First-principles data

Crystal & Space group & Functional & Remark & E$_f$ [eV per atom] & measured \\
\hline
Mn2Sb & P4/nmm & RPBE & not the ground state; doubtful: it includes the strain energy of another functional's geometry & 0.20 & formation enthalpy -0.113 eV/atom (298 K) \\